Simulation summary

r2SCAN+rVV10 run on tetragonal Cu₂As [No. 129] finished: shear modulus = 34 GPa, Young's modulus = 93 GPa
r2SCAN run on rhombohedral Ti₃Co₄Ga [No. 166] finished: largest atomic moment = 1.29 μB, magnetisation = 0.34 T, size of the spin polarisation at Fermi level = 100 %, lead of parallel spins over the best other order = 67 meV per magnetic atom
r2SCAN run on pyrochlore La2Hf2O7 [Fd-3m] finished: static permittivity = 26.8 [expt.: La2Hf2O7 (pyrochlore, Fd-3m): static permittivity 22 (298 K, approximate, 25 nm epitaxial film on Si(001), high frequency, C-V accumulation capacitance)]
r2SCAN+rVV10 run on 9R Li (011̄2) finished: surface energy = 0.57 J/m²
the RPA on formation and cohesion (on r2SCAN's orbitals) run on tetragonal BaPd₄Ag₈ [No. 139] finished: formation energy by the RPA = -0.16 eV per atom, cohesive energy by the RPA = 3.09 eV per atom
r2SCAN+U run on MgV13O18 [P1] finished: net moment = 0.00 μB per atom
HSE06 run on tetragonal Cu₂BeGeS₄ [No. 82] finished: theoretical least direct gap = 2.45 eV, theoretical band gap with spin-orbit coupling = 2.35 eV, density = 4.03 g/cm³, energy above competing phases = -13 meV/atom
r2SCAN run on rhombohedral Sc₃IrO₆ [No. 148] finished: density = 5.99 g/cm³, energy above competing phases = 74 meV/atom, cohesive energy = 6.66 eV/atom
r2SCAN+U run on monoclinic Fe₂P₃O₁₀ [No. 11] finished: shear modulus = 47 GPa, Young's modulus = 123 GPa
r2SCAN run on Pd7Au [Fm-3m] finished: net moment = 0.28 μB per atom
r2SCAN+U run on NiGaCrO4 [P4122] finished: energy of formation = -2.03 eV per atom
Boltzmann equation in r2SCAN run on tetragonal SrMg₃SiN₄ [No. 88] finished: share of the lattice thermal conductivity that is tunnelling between modes at 300 K by the Boltzmann equation in r2SCAN = 23.68 %, ratio of the best direction's lattice thermal conductivity to the worst's at 300 K by the Boltzmann equation in r2SCAN = 1.04, lattice thermal conductivity in r2SCAN at 300 K in the worst direction = 3.50 W/(m K), mean width of the phonons, as a share of their frequency, at 300 K by the Boltzmann equation in r2SCAN = 1.44 %, mean lattice thermal conductivity at 300 K by the Boltzmann equation in r2SCAN = 3.55 W/(m K)